{"compound": "Sb", "system": "thin film exposing the (0001) face, film thickness ~15 Å", "method": "LDA (VWN)", "calculated band gap [eV]": 0.00}
{"compound": "HfNi4AsP", "space_group": "#65", "method": "r²SCAN", "calculated band gap [eV]": 0.00}